Formula	Symmetry	System	Functional	Result
β-copper(II) pyroarsenate	-	-	vdW-DF3-opt2	average voltage vs. Li down to 1.5 V 2.71 V; Li storage capacity down to 1.5 V 551 mAh/g; fraction of the capacity that full reduction of Cu could account for 50 %
Ba2Pb2Pa2O11	Cmmm	metal: Li, role: cathode	DFT-r2SCAN	average voltage vs. Li down to 1.5 V 2.25 V; Li storage capacity down to 1.5 V 162 mAh/g; volume change on Li uptake down to 1.5 V 22 %